{"compound": "F₂O", "space_group": "I4₁/amd, No. 141", "system": "at p = 0.5 GPa", "method": "rVV10", "remark": "without LO-TO splitting", "highest Γ-point phonon frequency [cm-1]": 920}